DFT (r2SCAN) gives Bi2InO6Y (P21/c, monoclinic) (calculated at 300 K) a cutoff frequency for 50% of the phonon heat transport in 100 nm grains of 70 cm⁻¹ and a cutoff frequency for 90% of the phonon heat transport in 100 nm grains of 201 cm⁻¹.
r2SCAN+rVV10 gives Bi3BrSe4 (C2/m, monoclinic) (calculated at 300 K) a cutoff frequency for 50% of the phonon heat transport in 100 nm grains of 30 cm⁻¹ and a cutoff frequency for 90% of the phonon heat transport in 100 nm grains of 83 cm⁻¹.
DFT (r2SCAN) predicts that BiInNi2Zr2 (I-42d, tetragonal) (calculated at 600 K) has a cutoff frequency for 50% of the phonon heat transport in 100 nm grains of 69 cm⁻¹ and a cutoff frequency for 90% of the phonon heat transport in 100 nm grains of 157 cm⁻¹.
r2SCAN+U gives monoclinic FeNbO4 (P2/c, monoclinic) (calculated at 600 K) a cutoff frequency for 50% of the phonon heat transport in 100 nm grains of 105 cm⁻¹ and a cutoff frequency for 90% of the phonon heat transport in 100 nm grains of 337 cm⁻¹.
r2SCAN+rVV10 predicts that AgAlSe4Sn (I-4, tetragonal) (calculated at 300 K) has a cutoff frequency for 50% of the phonon heat transport in 100 nm grains of 32 cm⁻¹ and a cutoff frequency for 90% of the phonon heat transport in 100 nm grains of 69 cm⁻¹.
r2SCAN+U gives Mg14CoVO16 (Pmmm) (at 600 K) a cutoff frequency for 50% of the phonon heat transport in 100 nm grains of 158 cm⁻¹ and a cutoff frequency for 90% of the phonon heat transport in 100 nm grains of 384 cm⁻¹.
DFT (r2SCAN) gives Ce3GaMnS7 (P63, hexagonal) (calculated at 300 K) a cutoff frequency for 50% of the phonon heat transport in 100 nm grains of 40 cm⁻¹ and a cutoff frequency for 90% of the phonon heat transport in 100 nm grains of 109 cm⁻¹.
r2SCAN+rVV10 predicts that Ca4Te2SeS (P2/m) (at 600 K) has a cutoff frequency for 50% of the phonon heat transport in 100 nm grains of 61 cm⁻¹ and a cutoff frequency for 90% of the phonon heat transport in 100 nm grains of 129 cm⁻¹.
r2SCAN+U predicts that Ca2Fe2O7 (Imma) (at 300 K) has a cutoff frequency for 50% of the phonon heat transport in 100 nm grains of 102 cm⁻¹ and a cutoff frequency for 90% of the phonon heat transport in 100 nm grains of 344 cm⁻¹.
DFT (r2SCAN) gives CuGeO3 (P21/c, monoclinic) (calculated at 600 K) a cutoff frequency for 50% of the phonon heat transport in 100 nm grains of 93 cm⁻¹ and a cutoff frequency for 90% of the phonon heat transport in 100 nm grains of 270 cm⁻¹.
DFT (r2SCAN) predicts that Cl2FTb (C2/c, monoclinic) (calculated at 600 K) has a cutoff frequency for 50% of the phonon heat transport in 100 nm grains of 58 cm⁻¹ and a cutoff frequency for 90% of the phonon heat transport in 100 nm grains of 196 cm⁻¹.
DFT (r2SCAN) predicts that spinel CdIn2O4 (Fd-3m) (at 300 K) has a cutoff frequency for 50% of the phonon heat transport in 100 nm grains of 71 cm⁻¹ and a cutoff frequency for 90% of the phonon heat transport in 100 nm grains of 189 cm⁻¹.
DFT (r2SCAN) predicts that ErNaS2 (R-3m, rhombohedral) (calculated at 300 K) has a cutoff frequency for 50% of the phonon heat transport in 100 nm grains of 79 cm⁻¹ and a cutoff frequency for 90% of the phonon heat transport in 100 nm grains of 161 cm⁻¹.
DFT (r2SCAN) gives NdS6Y3 (P21/m, monoclinic) (calculated at 600 K) a cutoff frequency for 50% of the phonon heat transport in 100 nm grains of 58 cm⁻¹ and a cutoff frequency for 90% of the phonon heat transport in 100 nm grains of 138 cm⁻¹.
r2SCAN+rVV10 predicts that SeSr2Te (R-3m, rhombohedral) (calculated at 600 K) has a cutoff frequency for 50% of the phonon heat transport in 100 nm grains of 66 cm⁻¹ and a cutoff frequency for 90% of the phonon heat transport in 100 nm grains of 115 cm⁻¹.
r2SCAN+rVV10 predicts that Ba2CaIn2As4 (C2/m) (at 600 K) has a cutoff frequency for 50% of the phonon heat transport in 100 nm grains of 40 cm⁻¹ and a cutoff frequency for 90% of the phonon heat transport in 100 nm grains of 99 cm⁻¹.